Crystal & Space group & Case & Functional & DOS within ~0.4 eV of E$_F$ [states/eV per atom] \\
\hline
RbTe$_2$Se$_6$ & R$\bar{3}$m, rhombohedral & at 1 GPa & GGA-PBEsol & 0.508 \\